First-principles data

Task: estimate the rMS-RPBEl result for FeSi (space group Pm-3m).
Answer: volume 10.3 Å³ per atom

Task: estimate the DFT (PBEsol) result for orthorhombic Be₄FeRu₃Si₄ (space group Imm2) (remark: doubtful: it relaxed to a cell whose proportions differ from the given one's by over 8%).
Answer: volume 10.7 Å³ per atom